First-principles data

Crystal	Space group	Case	Theory	Result
rhombohedral PdB4	R-3m, #166	-	RPA@r2SCAN	formation energy 0.1 eV/atom
orthorhombic Y2RuP	Amm2, #38	-	DFT-r2SCAN	volume 21 Å³/atom
trigonal Rh3P3I5Cl	P31m, #157	-	r2SCAN+D3(BJ)	lattice constant a 6.389 Å; lattice constant c 8.432 Å; density 5.970 g/cm³; mean distance to the nearest neighbour 2.450 Å
ZnAu	R-3m	2 + 2 superlattice	optB88-vdW	density of states within about 0.4 eV of the Fermi level 0.299 states/eV per atom